Computed values

triclinic Al₄Li₉ in P-1, (1 0 0) face, 13.0 Å film by PBE -> work function 3.68 eV
orthorhombic AlGa₂N₃ in Cmc2₁, neutral point defect v_N (site 2 of 3), 24-atom cell, from the pure elements by MACE-MPA-0 (machine-learned potential) -> formation energy 3.85 eV
rhombohedral AgAsBiI in R3m, (11-20) face, 10.4 Å film by PBE (remark: doubtful: the cells may differ in a second way, such as a distortion that only some of them made, so their differences needn't come from the stated change) -> mean distance to the nearest neighbour 2.722 Å, distance between the film's outermost nuclei 11.57 Å, shortest distance between two atoms 2.493 Å
hexagonal gadolinium oxide, (0001) face, 17.5 Å film by PBEsol -> calculated band gap 3.00 eV [measured: bulk Gd2O3 (cubic, Ia-3): band gap = 5.4 eV]